crystal & space group & functional & theoretical VBM–CBM gap [eV] \\
\hline
BiInS$_2$ & R$\bar{3}$m & HSE06 & 0.24 \\